Simulation summary

crystal  case  functional  shortest O(adsorbate)-Rh(surface) bond length [Å]
adsorbed ethanol on the bare (111) surface of rhodium  coverage 1.01 per nm², intact  vdW-DF2  2.38